Within r²SCAN+rVV10, vacancy-compensated N-doped HfO2 in the antipolar Pbca phase (anion sites 3.12% N, O sites 1.56% vacant) (coherent with the polar phase's (001) plane at -2% biaxial strain, in its own energetically preferred orientation, Hf32O61N2 simulation cell) is found to have an effective coordination number around Hf of 6.7, an average first-shell bond length of Hf of 2.132 angstrom, an effective coordination number around O of 3.4, an average first-shell bond length of O of 2.130 angstrom, an effective coordination number around N of 3.8 and an average first-shell bond length of N of 2.115 angstrom.
non-polar orthorhombic (Pbcn) HfO2 with N on 1.56% of the anion sites and F on 1.56% of the anion sites (σ = 0, Hf32O62NF supercell) was studied in r²SCAN+rVV10, where its effective coordination number around Hf equals 5.8, its average first-shell bond length of Hf equals 2.081 angstrom, its effective coordination number around O equals 2.9, its average first-shell bond length of O equals 2.081 angstrom, its effective coordination number around N equals 3.0 and its average first-shell bond length of N equals 2.020 angstrom.
Within r²SCAN+rVV10, rs-Al0.75Sc0.25N with 4.17 cation% Zn and 4.17 cation% Hf (0 GPa, Al32Sc12Hf2Zn2N48 quasirandom supercell, single configuration) is found to have an effective coordination number around Hf of 5.9, an average first-shell bond length of Hf of 2.141 angstrom, an effective coordination number around N of 5.8 and an average first-shell bond length of N of 2.092 angstrom.
monoclinic (P21/c) HfO2 with C on 3.12% of the anion sites and compensating vacancies on 3.12% of the O sites (stress-free, Hf32C2O60 cell) was studied in r²SCAN+rVV10, where its effective coordination number around Hf equals 6.5, its average first-shell bond length of Hf equals 2.127 angstrom, its effective coordination number around C equals 3.9, its average first-shell bond length of C equals 2.116 angstrom, its effective coordination number around O equals 3.4 and its average first-shell bond length of O equals 2.128 angstrom.